Q: What does DFT-PBE give for neutral Va_Sb (site 1 of 5) in rhombohedral Al3 Ga2 Sb5 (R3m) (30-atom supercell, elemental reference states) (remark: doubtful)?
A: The E_form is 2.6 eV.

Task: estimate the DFT-PBE result for neutral Ge_Si (site 4 of 4) in orthorhombic Ge3 Si7 (Imm2) (30-atom host supercell, Si-rich regime) (remark: doubtful: it includes the strain energy of another functional's geometry).
Answer: E_form 0.0 eV

Task: estimate the DFT (LDA) result for monoclinic Nb1 O8 Ti3 (C2/m) (remark: doubtful: it includes the strain energy of another functional's geometry).
Answer: enthalpy of formation -3.3 eV/atom

Task: estimate the DFT-PBE result for FeNi6 (R-3m).
Answer: unit-cell parameter a 2.494 Å and c-axis lattice parameter 42.89 Å

Q: What does rev-vdW-DF2 give for a sheet of rhombohedral Ge1 Sb2 Se4 (R3m) (1L)?
A: The cleavage energy is 0.4 J/m2.

Q: What does DFT-PBEsol give for the (110) surface of B2 FeRh (Pm-3m) (10.5 Å film) (remark: doubtful)?
A: The mean density of states in a window of roughly ±0.2 eV centred on EF is 0.847 states/eV per atom.

Q: What does WC give for the (100) surface plane of D023-ZrGa3 (film 4.0 angstroms in thickness)?
A: The E_vac − EF is 3.8 eV.

Q: What does DFT-PBEsol give for the (010) surface plane of orthorhombic Co1 Fe3 Ni1 Pd1 (Amm2) (film 5.5 angstroms in thickness) (remark: doubtful)?
A: The mean density of states in a window of roughly ±0.2 eV centred on EF is 1.107 states/eV per atom and the spin polarization ratio near the Fermi energy is -62.44 %.

Task: estimate the DFT-r2SCAN result for neutral Va_Zr in hexagonal Br3 Zr1 (P63/mcm) (24-atom host supercell, Zr-rich regime) (remark: doubtful: it includes the strain energy of another functional's geometry).
Answer: E_form 1.6 eV

Q: What does DFT-PBE give for the (100) surface plane of tetragonal Bi1 Na1 Y1 (I4/mmm) (film 6.7 angstroms in thickness)?
A: The mean density of states in a window of roughly ±0.2 eV centred on EF is 0.772 states/eV per atom.

Q: What does DFT-PBEsol give for the (010) surface plane of orthorhombic Co1 Ge1 Pt1 Si1 (Pmc21) (film 18.1 angstroms in thickness)?
A: The E_vac − EF is 4.7 eV.

Q: What does MACE-MPA-0 (machine-learned potential) give for orthorhombic Hf1 N1 Ti1 (Pmn21)?
A: The enthalpy of formation is -1.3 eV/atom.

Q: What does DFT-PBEsol give for Ge_Ga in tetragonal Ga1 Hf2 Sb3 (P-4m2) (site fraction 1/4)?
A: The mean density of states in a window of roughly ±0.4 eV centred on EF is 0.354 states/eV per atom.

Task: estimate the LAK result for the (010) surface plane of orthorhombic Ir2 Se3 (Pbcn) (film 6.3 angstroms in thickness) (remark: doubtful: it includes the strain energy of another functional's geometry).
Answer: γ_surf 0.9 J/m2

Q: What does SevenNet-l3i5 (machine-learned potential) give for NiCu5 (C2/m)?
A: The cell volume per atom is 12 Å³ per atom.

Q: What does HSE06@PBE give for a sheet of BiSbSe2Te (R3m) (2 layers)?
A: The electron affinity is 4.6 eV.